Simulation summary

When gaseous SeO2F2 (name: difluorodioxoselenium) is calculated with binary-encounter-Bethe (BEB) theory on G0W0 levels//ωB97X-D3(BJ) (remark: not checked against measurements), the electron-impact total ionization cross section (TICS) at 15 eV is 0.162 Å², the electron-impact total ionization cross section (TICS) at 20 eV is 1.23 Å², the electron-impact total ionization cross section (TICS) at 30 eV is 3.66 Å², the electron-impact total ionization cross section (TICS) at 50 eV is 6.33 Å², the electron-impact total ionization cross section (TICS) at 70 eV is 7.42 Å² and the electron-impact total ionization cross section (TICS) at 100 eV is 7.86 Å².